First-principles data

* substrate-free Hf0.5Zr0.5O2 film with a thickness of 8 cation layers, cut parallel to the (101) plane of the polar Pca21 crystal, polar axis c, Hf and Zr in alternate planes, 1×2 cell, with 1 × (O²⁻ added on the positive face and O²⁻ taken off on the negative face) per 74 Å² cell: r²SCAN+rVV10 (remark: not checked against measurements) average Bader charge on the cations of cation plane 7, counting from the surface with positive polarization charge 2.66 e, average Bader charge on the cations of cation plane 8, counting from the surface with positive polarization charge 2.59 e